First-principles data

Calculations on the (11-23) twin boundary in corundum Al2O3 with PBEsol (remark: from thin grains and few k-points, so it can be tenths of an eV off; the two grains' band edges are offset, which narrows the gap) yield a theoretical E$_{gap}$ of 4.90 eV.